DFT results

WSe2, two-dimensional crystal, double layer, 180° relative rotation, Se facing a hollow of the other layer
functional: LDA
CBM depth below vacuum: 3.87 eV

MoTe2, sheet, two layers, turned 180°, Te over a hollow
functional: r²SCAN
CBM depth below vacuum: 3.87 eV

TiSe2, two-dimensional crystal, bilayer, 180° twist, Se on top of Se
functional: WC
CBM depth below vacuum: 5.69 eV

PbBr2, two-dimensional crystal, two stacked monolayers, same orientation, bromine above deeper-lying bromine
functional: HSE06@PBE
CBM depth below vacuum: 4.04 eV

WS2, two-dimensional crystal, bilayer, parallel stacking, S over W
functional: optB88-vdW
remark: doubtful
CBM depth below vacuum: 4.16 eV

InGaTe2, two-dimensional crystal, two monolayers in the same orientation, tellurium above tellurium
functional: PBE0+D3(BJ)-ATM
remark: doubtful
CBM depth below vacuum: 3.40 eV

SnS2, two-dimensional crystal, two monolayers in the same orientation, sulfur above sulfur
functional: optB88-vdW
CBM depth below vacuum: 5.60 eV

ZrS2, two-dimensional crystal
functional: PBE+D3(BJ)
CBM depth below vacuum: 5.29 eV

GeBrI, sheet, two layers, turned 180°, I over Ge
functional: rev-vdW-DF2
remark: doubtful
CBM depth below vacuum: 4.69 eV

BiSbTe3, two-dimensional crystal, bilayer, 180° twist, Te on top of Te
functional: LDA
CBM depth below vacuum: 4.60 eV

WO2, two-dimensional crystal, double layer, 180° relative rotation, O facing a hollow of the other layer
functional: r²SCAN
CBM depth below vacuum: 5.14 eV

WSSe, sheet, two layers, turned 180°, Se over W
functional: PBE+D3(BJ)
remark: doubtful
CBM depth below vacuum: 4.67 eV